r2SCAN+D3(BJ) run on ReSSe (Pm, #6), on the lattice of WSSe finished: density of states within about 0.4 eV of the Fermi energy = 0.417 states/eV per atom
TM run on Ir3WO8 (Immm, #71) finished: density of states within about 0.4 eV of the Fermi energy = 0.431 states/eV per atom, spin polarization around the Fermi energy = 0.03 %, maximum atom-resolved spin moment = 0.160 μB
rev-vdW-DF2 run on Sr2NiO2Br2 (I4/mmm, #139), spins alternating (001) planes finished: density of states within about 0.4 eV of the Fermi energy = 0.460 states/eV per atom, maximum atom-resolved spin moment = 0.354 μB, energy with respect to the ferromagnetically initialized state = 5.75 meV per Ni atom
rev-vdW-DF2 run on Hf4ZrSe8Te2 (P3m1, #156), at 8 GPa finished: density of states within about 0.4 eV of the Fermi energy = 0.229 states/eV per atom
DFT-PBEsol run on MgNi2O4 (Cmcm, #63), on the lattice of MgTi2O4 finished: density of states within about 0.4 eV of the Fermi energy = 0.447 states/eV per atom, spin polarization around the Fermi energy = 19.53 %, maximum atom-resolved spin moment = 0.754 μB
DFT-r2SCAN run on TaMo3S7Te (P3m1) finished: density of states within about 0.4 eV of the Fermi energy = 0.213 states/eV per atom
optB86b-vdW run on WMo2TiSe8 (P3m1, #156) finished: density of states within about 0.4 eV of the Fermi energy = 0.180 states/eV per atom
DFT-r2SCAN run on Ti2VPd12 (I4/m, #87) finished: density of states within about 0.4 eV of the Fermi energy = 0.811 states/eV per atom, spin polarization around the Fermi energy = 10.90 %, maximum atom-resolved spin moment = 1.910 μB
HISS run on CrPt9Cu2 (P4/mmm, #123) finished: density of states within about 0.4 eV of the Fermi energy = 0.519 states/eV per atom, spin polarization around the Fermi energy = 7.24 %, maximum atom-resolved spin moment = 3.250 μB
DFT-HSE06 run on FeSi5 (I4/mcm, #140), -3% biaxial strain in the (001) plane finished: density of states within about 0.4 eV of the Fermi energy = 0.348 states/eV per atom, strain energy per atom = 26.79 meV atom⁻¹, mean in-plane stress σ_∥ (positive = tensile) = -11.93 GPa
DFT-PBEsol run on Fe2Cr3Se8 (R3m, #160) finished: density of states within about 0.4 eV of the Fermi energy = 0.674 states/eV per atom, spin polarization around the Fermi energy = 7.99 %, maximum atom-resolved spin moment = 2.776 μB
r2SCAN+SOC run on Pd2AuCuSn4 (P312) finished: density of states within about 0.4 eV of the Fermi energy = 0.350 states/eV per atom, relative energy E_rel (reference: P-3m1 ordering) = 10.19 meV atom⁻¹
DFT-PBEsol run on La6TiNbBi10 (P-31m, #162) finished: density of states within about 0.4 eV of the Fermi energy = 0.574 states/eV per atom
DFT-PBEsol run on FeCo3Si2 (C2/m, #12), C2/m order with 41% unlike pairs finished: density of states within about 0.4 eV of the Fermi energy = 1.065 states/eV per atom, spin polarization around the Fermi energy = -28.02 %, maximum atom-resolved spin moment = 1.159 μB, total energy minus that of the C2/m configuration in which 47% of pairs are unlike = 43.11 meV atom⁻¹
optB88-vdW run on MnFe4Pt3Pd4 (Pmmm, #47) (remark: not the ground state) finished: density of states within about 0.4 eV of the Fermi energy = 0.910 states/eV per atom, spin polarization around the Fermi energy = -54.63 %, maximum atom-resolved spin moment = 3.687 μB
DFT-HSE06 run on Ru4Rh2NiAl7 (C2/m, #12), at 12 GPa finished: density of states within about 0.4 eV of the Fermi energy = 0.188 states/eV per atom